First-principles data

1. Ag₂SnTe₂Se [No. 36]: DFT-HSE06 computed E_g 0.54 eV
2. FrCuCm2S4 [Cmcm]: r²SCAN+rVV10 main component V_zz of the EFG tensor at Fr -13.9 ×10²¹ V/m², EFG asymmetry (Fr) 0.94, main component V_zz of the EFG tensor at Cu -2.92 ×10²¹ V/m², EFG asymmetry (Cu) 0.22, Cu quadrupolar coupling constant C_Q (absolute value) 15.5 MHz, highest pure quadrupole resonance frequency of copper 7.83 MHz
3. Sr₃Pd₂P₄ [No. 12]: DFT-r2SCAN volume 21.6 Å³ per atom
4. CuCo₂F₉ [No. 5]: r²SCAN+U average net Bader charge per Cu atom 1.82 e, average net Bader charge per Co atom 2.06 e, average net Bader charge per F atom -0.66 e
5. Ba₆PS₂I₃ [No. 12]: r²SCAN+rVV10 ΔE_f -1.95 eV atom⁻¹
6. RbCu₂HfCl₈ [No. 2]: r²SCAN+U+rVV10 minimum copper–chlorine bond distance d_min 2.22 Å, minimum hafnium–chlorine bond distance d_min 2.40 Å, minimum rubidium–chlorine bond distance d_min 3.24 Å
7. GeS [P21/m]: r²SCAN+rVV10 electron effective mass 0.21 mₑ
8. CsCdNpTe₃ [No. 63]: r²SCAN+rVV10 volume 38.2 Å³ per atom
9. LaNi₃CuAl [No. 187]: DFT-r2SCAN computed E_g 0.00 eV
10. Rh₈Pt₃ [No. 12]: DFT-r2SCAN Fermi-level density of states 1.37 per eV per atom
11. Gd2Ni2Cu [Immm]: DFT-r2SCAN free-carrier plasma energy without interband screening 3.82 eV, minimum Drude plasma frequency over polarization directions 3.37 eV, position of the lowest plasmon resonance 12.89 eV, localised surface plasmon Q factor (−ε_1/ε_2) for 633 nm light 0.06, solar-weighted absorptance of an optically thick sample 42 %, luminous transmittance T_lum for a 10 nm thin film 23 %
12. La₂NiAuC [No. 123]: DFT-r2SCAN imaginary part of the dielectric constant due to interband transitions at 0.5 eV 40, imaginary part of the dielectric constant due to interband transitions at 0.75 eV 29, imaginary part of the dielectric constant due to interband transitions at 1 eV 23, imaginary part of the dielectric constant due to interband transitions at 1.25 eV 21, imaginary part of the dielectric constant due to interband transitions at 1.5 eV 18, imaginary part of the dielectric constant due to interband transitions at 2 eV 15